Simulation summary

With PBEsol, we obtain for In₆P₅As (Cm) ([001] axis strained uniaxially by +2%) a lattice constant a of 7.242 Å, a lattice constant b of 12.43 Å, a lattice constant c of 7.373 Å, a density of 4.902 g/cm³, a mean distance to the nearest neighbour of 2.552 Å and a shortest distance from As to its first shell of neighbours of 2.611 Å.

Calculations on cubic perovskite SrNbO₃ (+2.4% (001) biaxial strain) with AM05 (remark: doubtful: the k-mesh, or the interpolation on it, may be too coarse) yield a density of states at the Fermi level of 0.261 states/eV per atom.

With MACE-MPA-0 (machine-learned potential), we obtain for HfTi₂NbSi₄ (Pmmm) (+1.2% (001) biaxial strain) an energy relative to the unstrained cell of 1.441 meV/atom and a mean in-plane stress, positive in tension of 1.268 GPa.

With rev-vdW-DF2, we obtain for h-BN (remark: doubtful) a hole mass (harmonic mean over directions) of 0.948 m_e.